DFT results

crystal	symmetry	functional	interband ε2 (0.5 eV)	interband ε2 (0.75 eV)	interband ε2 (1 eV)	interband ε2 (1.25 eV)	interband ε2 (1.5 eV)	interband ε2 (2 eV)
V2WRh9	R-3m	DFT (r2SCAN)	65	51	48	50	58	63